DFT results

* interstitial O near the amorphous-SiO$_{2}$-on-amorphous-InGaZnO$_{4}$ interface (model 2), in a-InGaZnO$_{4}$, 4.0 Å from interface 2, bonded to 2 In + 1 Zn for q = +2 and 2 In + 1 Zn for q = -2: TASK (remark: one site in one model; the glass itself may hold the carrier; the defect moves or rebonds away from this site; not converged with the cell's size; the same calculation in HSE06 missed its lab check) (0/-2) charge transition level above the VBM of amorphous InGaZnO$_{4}$ 0.79 eV